Calculated properties

crystal; symmetry; method; result
Mn2Pd6Sb; C2/m; r2SCAN; "mean Bader charge (Mn) 0.94 e; mean Bader charge (Pd) -0.37 e; mean Bader charge (Sb) 0.34 e"
K4HF3; Pm-3m; r2SCAN; "mean Bader charge (K) 0.85 e; mean Bader charge (H) -0.75 e; mean Bader charge (F) -0.88 e"
Ni₂RhSe₄; P1̄; r2SCAN; "mean Bader charge (Ni) 0.44 e; mean Bader charge (Rh) 0.29 e; mean Bader charge (Se) -0.30 e"
Mg₂PdZnGa; P2₁/m; r2SCAN; "mean Bader charge (Mg) 1.54 e; mean Bader charge (Pd) -1.97 e; mean Bader charge (Zn) -0.92 e; mean Bader charge (Ga) -0.20 e"
Sr₂InBi₄; P4̄m2; r²SCAN+rVV10; "mean Bader charge (Sr) 1.38 e; mean Bader charge (In) 0.23 e; mean Bader charge (Bi) -0.75 e"
Mg₃Ag₂Au₂; C2/m; r2SCAN; "mean Bader charge (Mg) 1.58 e; mean Bader charge (Ag) -0.69 e; mean Bader charge (Au) -1.69 e"
LaCuAl11; C2/m; r2SCAN; "mean Bader charge (La) 1.28 e; mean Bader charge (Cu) -1.43 e; mean Bader charge (Al) 0.01 e"
BaSr₂Ag₆; P6/mmm; r2SCAN; "mean Bader charge (Ba) 1.25 e; mean Bader charge (Sr) 1.40 e; mean Bader charge (Ag) -0.68 e"
Rb₃LiCr₂Br₉; P3̄m1; r²SCAN+U+rVV10; "mean Bader charge (Rb) 0.87 e; mean Bader charge (Li) 0.91 e; mean Bader charge (Cr) 1.41 e; mean Bader charge (Br) -0.70 e"
C₉H₁₃NO₃S₂; Pmn2₁; r²SCAN+rVV10; "mean Bader charge (C) 0.07 e; mean Bader charge (H) 0.10 e; mean Bader charge (O) -1.39 e; mean Bader charge (N) -1.05 e; mean Bader charge (S) 1.66 e"
NiZnGa₄; I4/mcm; r2SCAN; "mean Bader charge (Ni) -0.58 e; mean Bader charge (Zn) 0.11 e; mean Bader charge (Ga) 0.12 e"
PtAlTe₄; C2/m; r²SCAN+rVV10; "mean Bader charge (Pt) -0.40 e; mean Bader charge (Al) 1.89 e; mean Bader charge (Te) -0.37 e"
FrPt2Te3; R-3m; r²SCAN+rVV10; "mean Bader charge (Fr) 0.79 e; mean Bader charge (Pt) -0.46 e; mean Bader charge (Te) 0.04 e"
YMg₂Rh₃; P3̄m1; r2SCAN; "mean Bader charge (Y) 1.58 e; mean Bader charge (Mg) 1.58 e; mean Bader charge (Rh) -1.58 e"
Sc₂PdZn; Fm3̄m; r2SCAN; "mean Bader charge (Sc) 1.54 e; mean Bader charge (Pd) -1.96 e; mean Bader charge (Zn) -1.12 e"
Ba₂Pt₆ZnAs; C2/m; r2SCAN; "mean Bader charge (Ba) 1.38 e; mean Bader charge (Pt) -0.57 e; mean Bader charge (Zn) 0.45 e; mean Bader charge (As) 0.18 e"
HoNi₄As₂; P4₂/mnm; r2SCAN; "mean Bader charge (Ho) 1.63 e; mean Bader charge (Ni) -0.05 e; mean Bader charge (As) -0.72 e"
BaSrIn₂; P4/mmm; r2SCAN; "mean Bader charge (Ba) 1.13 e; mean Bader charge (Sr) 1.28 e; mean Bader charge (In) -1.20 e"
Yb₆TeO₁₂; R3̄; r2SCAN; "mean Bader charge (Yb) 2.15 e; mean Bader charge (Te) 3.41 e; mean Bader charge (O) -1.36 e"
NaCo(SO4)F·2H2O; P21/m; r²SCAN+U; "mean Bader charge (Na) 0.91 e; mean Bader charge (Co) 1.50 e; mean Bader charge (H) 0.64 e; mean Bader charge (S) 4.06 e; mean Bader charge (O) -1.37 e; mean Bader charge (F) -0.80 e"
DyIr₂B₂; Fddd; r2SCAN; "mean Bader charge (Dy) 1.78 e; mean Bader charge (Ir) -0.98 e; mean Bader charge (B) 0.09 e"
La₂PtGa₅; Cmcm; r2SCAN; "mean Bader charge (La) 1.55 e; mean Bader charge (Pt) -1.49 e; mean Bader charge (Ga) -0.32 e"
La₃HfP₄; Cmmm; r2SCAN; "mean Bader charge (La) 1.63 e; mean Bader charge (Hf) 1.93 e; mean Bader charge (P) -1.71 e"
Ni₇P₄; P6̄m2; r2SCAN; "mean Bader charge (Ni) 0.24 e; mean Bader charge (P) -0.42 e"